First-principles data

[RPBE//rev-vdW-DF2] reaction Ru(C6H6)(chd)* → Ru(cyclo[CH2CHCHCHCHCH])(C6H6)* + H* on Ru(10-11), chd: 1,3-cyclohexadiene (remark: this method puts whole depositions too far uphill; an adsorbate's ring lies on the surface, and has nearly left its metal): surface reaction energy ΔE, each adsorbate in its own cell = -2.15 eV
[r2SCAN ΔSCF on r2SCAN+rVV10 geometries] Ge(100)-(2×1):H,OH with one of each on every dimer and all OH along the same edge of the row, C atom (in C6H18N3Zr; bonded to 3 H and N; one of 6 alike) of the adsorbed product of the step O-H* + Zr(NMe2)4 → O-Zr(NMe2)3* + HNMe2, coverage 0.78 × 10¹⁴ cm⁻² (remark: its lab check passed, but had no case like this; the product may have lower forms): binding energy Eb of the carbon 1s level with respect to the vacuum level of the surface without adsorbates (calibrated to one measured line) = 290.36 eV